{"formula": "α-alumina", "sg": "R-3c", "case": "substitutional Na on the Al site, lowest-energy structure taken separately for each charge", "xc": "HSEsol", "remark": "the supercell may bias an open shell's anisotropy; not checked against measurements", "change in formation energy per unit tensile biaxial strain in the (001) plane for charge state -1 with the Fermi level at the valence band maximum [meV/%]": -312, "minimum ∂E_form/∂ε over orientations, uniaxial tension along [100] with lateral relaxation, charge state -1, Fermi level at Ev [meV/%]": -141, "formation energy change per unit tensile strain under [100] uniaxial stress, highest value over orientations, q = -1, EF at the valence band maximum [meV/%]": -89}